Simulation summary

[r²SCAN] CeMnNi4 in F-43m: mean Ce Bader volume = 17.5 Å^3, mean Mn Bader volume = 13.1 Å^3, mean Ni Bader volume = 13.0 Å^3
[r²SCAN+rVV10] KGe2Te4 in Cm: mean K Bader volume = 23.2 Å^3, mean Ge Bader volume = 22.1 Å^3, mean Te Bader volume = 45.6 Å^3
[r²SCAN+U] Li2AgNpCl8 in P-1: mean Li Bader volume = 3.8 Å^3, mean Ag Bader volume = 18.3 Å^3, mean Np Bader volume = 18.4 Å^3, mean Cl Bader volume = 33.9 Å^3
[r²SCAN+rVV10] Ho2Sb5 in P21/m: mean Ho Bader volume = 17.3 Å^3, mean Sb Bader volume = 31.9 Å^3
[r²SCAN] Nb2RhIr3 in Cmmm: mean Nb Bader volume = 11.8 Å^3, mean Rh Bader volume = 14.3 Å^3, mean Ir Bader volume = 17.6 Å^3
[r²SCAN+rVV10] C12H10CuIN4 in P-1: mean Cu Bader volume = 16.9 Å^3, mean C Bader volume = 10.1 Å^3, mean N Bader volume = 12.1 Å^3, mean H Bader volume = 6.1 Å^3, mean I Bader volume = 54.5 Å^3
[r²SCAN] Ag6ZnSb in P-1: mean Ag Bader volume = 18.5 Å^3, mean Zn Bader volume = 15.4 Å^3, mean Sb Bader volume = 24.2 Å^3
[r²SCAN] Ca7ZrN6 in Ibam: mean Ca Bader volume = 14.0 Å^3, mean Zr Bader volume = 13.0 Å^3, mean N Bader volume = 21.9 Å^3
[r²SCAN] LiB15 in Imma: mean Li Bader volume = 3.7 Å^3, mean B Bader volume = 8.0 Å^3
[r²SCAN] W5N6 in P63/mcm: mean W Bader volume = 11.2 Å^3, mean N Bader volume = 10.0 Å^3
[r²SCAN] Pd2Ag5Al in Pbam: mean Pd Bader volume = 19.1 Å^3, mean Ag Bader volume = 16.6 Å^3, mean Al Bader volume = 8.4 Å^3
[r²SCAN+rVV10] C34H30N4O2 in P-1: mean C Bader volume = 10.6 Å^3, mean H Bader volume = 6.2 Å^3, mean O Bader volume = 17.5 Å^3, mean N Bader volume = 12.6 Å^3